Simulation summary

We ran PET-OMat-S (machine-learned potential) on Cd3 Hg1 Se4 (space group R-3m) and found that its volume is 24 Å³/atom. When InGaAsSb (space group Pmm2) (-1.5% uniaxial strain along [010]) is calculated with PET-OMat-S (machine-learned potential), the volume is 30 Å³/atom.